Calculated properties

a-InGaZnO (In:Ga:Zn = 1:1:2), O atom (bonded to 2 In and 2 Zn; 3.93 Å from the defect) at interstitial H (charge +1; as a hydroxyl; nearest metals Ga at 2.4 Å, Zn at 2.5 Å, Ga at 3.2 Å, In at 3.3 Å and In at 3.6 Å); LAK on r2SCAN geometries (remark: such values missed their lab check; a learned potential made the glass); nuclear quadrupole coupling constant C_Q of ¹⁷O 3.16 MHz
diamond cubic Si (space group Fd-3m, cubic), In_Si, charge 0, spin 1/2, about Cs symmetry, nucleus: In with 4 Si at 2.52 to 2.60 Å, part of the defect, 2.6 Å from the atom with the most spin; r2SCAN on HSE06 geometries (remark: the cell is far too small for this state); net unpaired spin inside the atomic Voronoi polyhedron 0.054 electrons
amorphous InGaZnO4, Zn atom (bonded to 5 O; 3.72 Å from the defect) at an O vacancy holding one H (charge -1; as H on metal; the missing O was bonded to 3 In and 1 Ga; nearest metals Ga at 1.5 Å, Zn at 1.9 Å, Ga at 2.2 Å, Zn at 3.2 Å and Ga at 3.3 Å); LAK on r2SCAN geometries (remark: such values missed their lab check; a learned potential made the glass; metals trap two of the electrons, and in HSE06 such forms are almost never as stable as charge +1); electric quadrupole interaction constant C_Q(⁶⁷Zn) -4.3 MHz
pristine Ru(0001), surface Ru atom (bonded to H and 9 Ru, and to Si of the adsorbate; 0.1 Å above the adsorbate-free surface's top heavy atom; one of 3 alike) beside reacted SiH3Cl (split into ClSi (on Ru) and 3 × H (on Ru)), coverage 0.99 per nm²; RPBE ΔSCF on r2SCAN+rVV10 geometries (remark: its lab check passed, but had no case like this; other products may be lower); ruthenium 3d5/2 electron binding energy below the Fermi level after calibration against a single experimental peak 279.63 eV; ΔBE(Ru 3d5/2) vs. the substrate peak -0.36 eV